Calculated properties

When interstitial-type O defect near the boundary of non-crystalline Al2O3 on non-crystalline InGaZnO4 (4.4 Å into the amorphous InGaZnO4 from interface 1, bonded to 2 O at charge +2, bonded to 2 Ga + 1 Zn at charge -2) is calculated with HSE06 (remark: one site in one model; includes a wider rearrangement of the stack; the defect moves or rebonds away from this site; not converged with the cell's size; this method missed its lab check), the U_eff = E(q+1) + E(q−1) − 2E(q) at q = -1 is -0.41 eV.

We ran PBEsol on rescaled r2SCAN geometries on interstitial S in Ni2Si (Pnma) (another low site, S next to 5 Ni and 2 Si, 1.54 Å from the nearest ideal Si site) (remark: not checked against measurements; the small cell strains the interstitial, raising its energy) and found that its relative energy E_rel with respect to the site most favoured by r2SCAN (S with 4 Ni and 2 Si neighbours, no zero-point correction) is 0.01 eV.

We ran r2SCAN+rVV10 on the band of the torsion of OH bonded to Si (one mode per cell) at the reacting site after the step O-H* + HfCp(NMe2)3 → O-Hf(NMe2)3* + CpH on α-cristobalite SiO2(101) slab bearing 4.9 single silanols (≡Si-OH) per square nanometer of surface (1.6 nm² cell) (remark: such values missed their lab check in r2SCAN+rVV10; the product may have lower forms) and found that its wave number (harmonic) is 1017 cm^-1 and its ω_harm (D in place of H) is 724 cm^-1.

We ran HSE06 on a platinum-for-aluminum substitution in wurtzite aluminum nitride (#186) (charge -2, spin 1/2, about C1 symmetry, nucleus: Al with 4 N at 1.88 to 1.89 Å, 5.08 Å from the atom with the most spin) (remark: the isotropic part lacks core polarization) and found that its ²⁷Al isotropic hyperfine coupling constant is 8.13 MHz and its ²⁷Al anisotropic hyperfine constant b (A∥ = a + 2b) is 0.83 MHz.

We ran HSE06 on r2SCAN+rVV10 geometries on a substrate-free cubic CeO2 film (Fm-3m fluorite phase, (100) orientation, 6 cation layers) (with 3 HF taken up on each face per 29 Å² cell) (remark: not checked against measurements; some molecules are loosely bound and turn easily; sensitive to the arrangement of H) and found that its absolute difference in E_vac between the top and bottom surfaces is 0.00 eV and its ionisation energy minus that of the adsorbate-free film (taken from the bulk valence band edge, mean of both sides) is 0.14 eV.

When a Ge dangling bond with O_3 back-bonding and an added H, near the GeO2-on-Ge(001) interface (3.6 Å into the amorphous GeO2 from interface 2) is calculated with HSE06 (remark: one site in one model), the spin-only total magnetic moment of the supercell, charge state 0 is 0.00 μ_B.

When the etch step (*N)2(*NH)SiF + HF(g) → (*N)(*NH)SiF2 + *NH (HF breaking the Si-N back bond (to *N)) on OH/NH-terminated β-Si3N4(0001) (6.0 OH/nm², 6.0 NH/nm²) (1.50 nm² cell) is calculated with HSE06-D3(BJ)//r2SCAN+rVV10 (remark: r2SCAN+rVV10 missed its lab check on barriers; a higher saddle may lie on the way; the saddle may be that of another motion; the surface is metastable, as it has a lower form), the activation energy from the adsorbed state is 1.41 eV.

We ran r2SCAN+rVV10 on the reaction Sr-O + H2 → Sr-H + H-O of one molecule with one Sr-O bond in SrTiO3 with an amorphous structure (at one 2.47 Å bond picked for a low product, with the attacked Sr bonded to 8 O, and the leaving O to 1 Ti and 2 Sr at angles of 102° and 117° to the bond, in the product) (remark: a learned potential made the glass; other bonds change too; reducing the cations instead may be far more favourable; the attacked bond doesn't fully break) and found that its distance between the attacked Sr and the leaving O is 2.61 Å, its separation between the Sr under attack and the incoming molecule's attacking H is 2.36 Å, its interatomic distance between the reacting molecule's attacking H and the migrating H is 4.15 Å and its distance d(O–H) between the leaving and transferred atoms is 0.98 Å.

When cadmium diffusion by exchange with a vacancy in iridium (Ir) (#225) (on Ir's site, paired with a vacancy of Ir) is calculated with r²SCAN, the net atomic charge of Cd from Bader analysis, lowest-energy state is 0.60 e, the magnetic moment of Cd in the lowest-energy state is 0 μ_B, the defect-induced volume change upon relaxation, lowest-energy state is -1.0 Å^3 and the shortest Cd-Ir distance in the lowest-energy state is 2.71 Å.

We ran r²SCAN on a substitutional fluorine impurity (F_O) in amorphous In-Ga-Zn-O of composition In:Ga:Zn = 5:1:6 (charge +1, as a fluoride ion, with F bonded to In at 2.08 Å, In at 2.08 Å) (remark: a learned potential made the glass) and found that its highest harmonic wavenumber of the defect with the host atoms frozen is 512 cm^-1 and its QTAIM charge of that F atom is -0.79 e.

When the splitting of a free HfCl4(CO) molecule into neutral HfCl3(CO) and Cl fragments is calculated with CCSD(T)//ωB97X-D3(BJ) (remark: not checked against measurements), the bond dissociation energy (BDE) at 0 K is 4.78 eV.

We ran ωB97M-V with measured sublimation enthalpies and rev-vdW-DF2's formation energy of the solid on the reaction 2 MoOCl4(g) + 2 SiH3CH3(g) → MoSi2(s) + MoO2Cl2(g) + 3 Cl2(g) + 3 H2(g) + 2 CH3(g) (remark: this method missed its lab check) and found that its 298 K reaction enthalpy is 7.05 eV.

When an extra V atom in amorphous Ru50Ti50 (relaxed from the largest voids, mean over sites) is calculated with RPBE on r2SCAN geometries (remark: not checked against measurements; a learned potential made the glass; other atoms move most in some hops), the solution energy at the saddle point of the lowest-barrier hop, relative to bulk V is 1.25 eV.

When an O atom (neighbours Ga at 1.82 Å (which has 4 O), Ga at 1.89 Å (5 O), Zn at 1.97 Å (5 O)) in amorphous In-Ga-Zn-O (In:Ga:Zn = 1:3:2) (defect-free, quenched sample 6) is calculated with LAK ΔSCF on r2SCAN geometries (remark: not checked against measurements; a learned potential made the glass), the ΔEB(O 1s) with respect to the pristine-film O average is 0.01 eV.

When a defect pair of an indium-for-gallium substitution and a nitrogen vacancy defect in wurtzite gallium nitride (#186) (charge +2, spin 1/2, about Cs symmetry, nucleus: In with 3 N at 2.10 to 2.11 Å, part of the defect and with the most spin) is calculated with r2SCAN on HSE06 geometries (remark: the isotropic part lacks core polarization), the A_iso(¹¹⁵In) is 635 MHz and the ¹¹⁵In dipolar hyperfine coupling T (A∥ = A_iso + 2T) is 90.3 MHz.

When the cleavage of the Si–O bond in the Ga silicate model cluster SiF3-OGa(OH)2(H2O) by aqueous OH⁻ (3 further explicit waters, etchant at 1 mol/L, associative path) is calculated with PBE0-D3(BJ)/SMD//B3LYP-D4 (remark: this method missed its lab check; the vibrations don't confirm a saddle; the metal has fewer neighbors than in many solids, so may react far more easily than its film; the metal may hold too few waters; forms with a further bridge, which can be much lower, were left out), the Gibbs energy of activation at 25 °C taken as the largest increase from the reactants or any preceding minimum is 32.3 kJ mol⁻¹ and the log10 of the Eyring rate constant per bond (s⁻¹) at 25 °C and 1 M etchant is 7.1.

When an H atom (neighbours In at 1.79 Å (which has 5 O), In at 1.98 Å (5 O); nearest O at 2.47 and 2.52 Å) at an O vacancy with one H 3.8 Å away (charge 0; as H on metal; the missing O was bonded to 2 In and 1 Zn; the metals nearest to the vacant site are Zn at 1.6 Å, Ga at 1.8 Å, Zn at 2.2 Å, Zn at 3.1 Å and In at 3.1 Å) in amorphous In-Ga-Zn-O (In:Ga:Zn = 2:1:2) is calculated with r²SCAN (remark: a learned potential made the glass; this form is never the stable one in HSE06), the s-orbital spin population in the atom's PAW sphere is 0.003 electrons.

We ran ωB97M-V/SMD//B3LYP-D4 on HF-induced splitting of Ga(OH)2(H2O)-NHGa(OH)2(H2O) (GaN model cluster) at its Ga–N bond with H3O⁺ as co-reactant under aqueous conditions (3 further explicit waters, etchant at 1 mol/L, its parts already together, a path on which the metal first binds the new group) (remark: this method missed its lab check; rough, as its top isn't a saddle; the metal has fewer neighbors than in many solids, so may react far more easily than its film; the metal may hold too few waters; ωB97M-V's barriers on metals are below measured ones; forms with a further bridge, which can be much lower, were left out) and found that its Gibbs energy of activation at 25 °C taken as the largest increase from the reactants or any preceding minimum is 68.2 kJ mol⁻¹ and its log10 of the Eyring rate constant per bond (s⁻¹) at 25 °C and 1 M preassociated etchant is 0.8.

When Cl on S's site next to interstitial H in zinc-blende ZnS (F-43m) (charge 0, C2v symmetry, local vibrational mode: the 3rd highest of 4, a bend or wag of H across its bonds to Zn and Zn) is calculated with r²SCAN, the wave number within the harmonic approximation is 704 cm^-1, the harmonic vibrational frequency (64-site supercell, single k-point) is 696 cm^-1 and the harmonic vibrational frequency of the deuterated defect (H → D) is 511 cm^-1.

When an atomic F overlayer on ScSi(010) with Sc termination (axes c < a < b, 5.2 F atoms/nm²) is calculated with BEEF-vdW on rescaled rev-vdW-DF2 geometries (remark: the same calculation in rev-vdW-DF2 missed its lab check on pure metals), the layer adsorption energy per F atom, referenced to HF(g) minus ½ H2(g), exothermic negative is -2.17 eV.

When a Si atom (bonded to 2 Cl) of gaseous silicon dichloride (SiCl2) (isolated molecule) is calculated with CCSD(T) with a fixed core hole on r2SCAN+rVV10 geometries, the Si 2p3/2 chemical shift referenced to the silicon atom bonded to 4 H in the free SiH4 molecule is 1.97 eV.

When an O atom (bonded to 3 Al at 1.79 to 1.97 Å; 3.6 Å from the defect's centre; 2.5 Å into the amorphous Al2O3 from the interface) at an O vacancy with added 2 H (charge +2; 0.1 Å into the amorphous Al2O3 from the interface) in a stack of amorphous Al2O3 on amorphous InGa3Zn2O8 is calculated with r2SCAN ΔSCF on HSE06 geometries (remark: atoms' shifts narrowly missed their lab check; one small model of the interface; includes a wider rearrangement of the stack), the O 1s BE shift vs. the same atom without the defect is 0.44 eV.

We ran HSE06 on r2SCAN geometries on an O atom (bonded to 4 Ga; 3.82 Å from the defect) at interstitial H (charge +1; as a hydroxyl; nearest metals Ga at 2.4 Å, Ga at 2.5 Å, Ga at 2.8 Å, Ga at 3.0 Å and Ga at 3.1 Å) in amorphous Ga2O3 (remark: such values missed their lab check; a learned potential made the glass; includes a lasting rearrangement of the glass) and found that its ¹⁷O C_Q is -3.75 MHz.

We ran B3LYP-D4/C-PCM with 12 explicit outer waters on [Pt(C2H3N3)(OH)4(H2O)]⁰(aq) (octahedral, singlet, ligand bound by 1 ring N, protonated at ring N; ligand, in any protonation state: 1,2,4-triazole) and found that its avg. d(Pt–N_ring) is 2.027 Å, its mean Pt–OH bond distance is 2.009 Å, its average Pt–Ow bond distance is 2.073 Å, its number of H-bonds donated to outer-shell waters is 6 and its number of hydrogen bonds accepted from outer-sphere water molecules is 8.